DFT results

Q: What does DFT-PBEsol give for ordered TiSn₀.₅Ge₀.₅O₄ in Cmm2, no. 35 (constrained to the Si₂SnGeO₈ lattice)?
A: The hole effective mass mh* harmonically averaged over directions is 1.441 m_e.

Q: What does DFT (r2SCAN) give for cubic GaN (+3% biaxial strain parallel to (110), zero out-of-plane strain)?
A: The hole effective mass mh* harmonically averaged over directions is 0.342 m_e, the strain energy per atom is 28.98 meV atom⁻¹ and the average in-plane normal stress (+ tensile, − compressive) is 12.76 GPa.
Measurements on unstrained GaN (phase not stated) find a hole mass of 0.6 m_e (4 K).

Q: What does DFT-PBEsol give for ordered Sn₀.₁Si₀.₄Ge₀.₅ in I-4m2, no. 119 (uniaxially strained by +2% along [001], zero transverse strain) (remark: doubtful: the gap is so narrow that the bands may be inverted)?
A: The hole effective mass mh* harmonically averaged over directions is 0.094 m_e.

Q: What does DFT-PBE give for zinc blende AlP in F-43m, no. 216?
A: The hole effective mass mh* harmonically averaged over directions is 0.344 m_e.

Task: estimate the DFT-PBEsol result for Na₂FCl in P4/mmm, no. 123 (remark: doubtful).
Answer: hole effective mass mh* harmonically averaged over directions 1.905 m_e

Task: estimate the DFT-PBEsol result for rutile SnO2 in P42/mnm.
Answer: hole effective mass mh* harmonically averaged over directions 1.428 m_e

Task: estimate the DFT-PBEsol result for Mg₆S₄SeTe in P3m1, no. 156.
Answer: hole effective mass mh* harmonically averaged over directions 0.448 m_e

Task: estimate the PW91 result for α-quartz SiO₂ (remark: doubtful).
Answer: hole effective mass mh* harmonically averaged over directions 3.681 m_e